Cs3PtH in Pm-3m by r2SCAN+rVV10 => ρ_calc 5.82 g cm⁻³, decomposition energy (negative if stable) 142 meV atom⁻¹, cohesive energy 2.25 eV/atom
KSbS2 in C2/c by r2SCAN+rVV10 => ρ_calc 3.26 g cm⁻³, decomposition energy (negative if stable) -24 meV atom⁻¹, cohesive energy 3.34 eV/atom [experimental value: density = 3.26 g/cm³ (monoclinic, X-ray density)]
BaI3Br in P21 by r2SCAN+rVV10 => ρ_calc 4.66 g cm⁻³, cohesive energy 2.93 eV/atom
SrAuGe in P63/mmc by r²SCAN => ρ_calc 7.77 g cm⁻³, cohesive energy 3.77 eV/atom, N(EF) 0.505 per eV per atom
LiYSeCl2 in Cmcm by r²SCAN => ρ_calc 3.70 g cm⁻³, decomposition energy (negative if stable) 118 meV atom⁻¹, cohesive energy 4.31 eV/atom
CsMgAs in P4/nmm by r2SCAN+rVV10 => ρ_calc 4.25 g cm⁻³, decomposition energy (negative if stable) -153 meV atom⁻¹, cohesive energy 2.74 eV/atom
LiMgGe in Pmmn by GGA-PBEsol => ρ_calc 3.34 g cm⁻³, N(EF) 0.15 per eV per atom
SrPtRh2O6 in C2/c by r²SCAN => ρ_calc 6.94 g cm⁻³, decomposition energy (negative if stable) 26 meV atom⁻¹, cohesive energy 4.88 eV/atom
Al2BP3O12 in P1 by r²SCAN => ρ_calc 2.44 g cm⁻³, decomposition energy (negative if stable) 26 meV atom⁻¹, cohesive energy 5.91 eV/atom
CuInGeS4 in I-4 by r2SCAN+rVV10 => ρ_calc 4.24 g cm⁻³, decomposition energy (negative if stable) 7 meV atom⁻¹, cohesive energy 3.85 eV/atom [experimental value: CuInGeS4 (tetragonal): density = 4.09 g/cm³ (calculated from X-ray cell)]
Cs3GaWO6 in P-1 by r²SCAN => ρ_calc 4.68 g cm⁻³, decomposition energy (negative if stable) 48 meV atom⁻¹, cohesive energy 4.91 eV/atom
TmAg2AsSe4 in P2 by r²SCAN => ρ_calc 6.73 g cm⁻³, decomposition energy (negative if stable) 52 meV atom⁻¹
BaMg2Ga2N4 in P4/m by r²SCAN => ρ_calc 5.27 g cm⁻³, decomposition energy (negative if stable) -22 meV atom⁻¹, cohesive energy 4.16 eV/atom
Ti3CN2 in P63/mmc by r²SCAN => ρ_calc 5.25 g cm⁻³, decomposition energy (negative if stable) 46 meV atom⁻¹, cohesive energy 6.82 eV/atom, N(EF) 0.20 per eV per atom
Ba2P in R-3m by optB86b-vdW => ρ_calc 3.53 g cm⁻³, decomposition energy (negative if stable) 48 meV atom⁻¹, N(EF) 0.60 per eV per atom
Li2Mo3Ir15 in Cmmm by r²SCAN => ρ_calc 18.79 g cm⁻³, decomposition energy (negative if stable) 18 meV atom⁻¹, cohesive energy 6.62 eV/atom, N(EF) 0.63 per eV per atom
Tl2HfSe3 in P21/m by r2SCAN+rVV10 => ρ_calc 8.22 g cm⁻³, decomposition energy (negative if stable) -10 meV atom⁻¹, cohesive energy 4.28 eV/atom
Pb2(BO3)I in P321 by r²SCAN => ρ_calc 6.24 g cm⁻³, decomposition energy (negative if stable) -33 meV atom⁻¹, cohesive energy 4.80 eV/atom
TiNi2Zn in Fm-3m by r²SCAN => ρ_calc 7.80 g cm⁻³, decomposition energy (negative if stable) -17 meV atom⁻¹, cohesive energy 4.28 eV/atom, N(EF) 0.66 per eV per atom
Cs2Ti2O5 in C2/m by r²SCAN => ρ_calc 4.54 g cm⁻³, decomposition energy (negative if stable) -16 meV atom⁻¹, cohesive energy 5.67 eV/atom
KAsF6 in P3m1 by r2SCAN+rVV10 => ρ_calc 3.10 g cm⁻³, decomposition energy (negative if stable) 27 meV atom⁻¹
CsF3 in R-3m by r²SCAN => ρ_calc 4.09 g cm⁻³, decomposition energy (negative if stable) -31 meV atom⁻¹, cohesive energy 2.41 eV/atom
YPt5P in P4/mmm by GGA-PBEsol => ρ_calc 16.21 g cm⁻³, N(EF) 0.21 per eV per atom
CaHgCl4 in P21/c by r2SCAN+rVV10 => ρ_calc 3.90 g cm⁻³, cohesive energy 3.15 eV/atom